Simulation summary

Q: What does r2SCAN give for an O atom (bonded to 2 Ga and 1 Zn; 3.10 Å from the defect) at an O vacancy holding one H (charge +1; as H on metal; the missing O was bonded to 3 In and 1 Ga; nearest metals Ga at 1.9 Å, In at 2.5 Å, In at 2.5 Å, In at 2.6 Å and Ga at 3.3 Å) in low-density a-InGaZnO4 (ρ = 5.53 g/cm³) (remark: such values missed their lab check; a learned potential made the glass)?
A: The quadrupole coupling C_Q of ¹⁷O is 5.73 MHz and the field-gradient asymmetry η is 0.60.